Simulation summary

compound  method  remark  single-path hopping rate in the second most favourable direction at 25 °C [s⁻¹]  single-path hopping rate in the second most favourable direction at 100 °C [s⁻¹]  single-path hopping rate in the second most favourable direction at 250 °C [s⁻¹]  single-path hopping rate in the second most favourable direction at 400 °C [s⁻¹]
bismuth adatom on copper (110)  transition-state theory on PBEsol with r2SCAN+rVV10's prefactor  the same calculation in r2SCAN+rVV10 missed its lab check on barriers  4.8e-12  2.6e-07  0.062  59
a single Sb adatom on bare GaN(10-10)  transition-state theory on rev-vdW-DF2 with r2SCAN+rVV10's prefactor  the same calculation in r2SCAN+rVV10 missed its lab check on barriers; the prefactor is assumed, and may be tenfold off  4e-15  9.8e-10  0.0013  3.4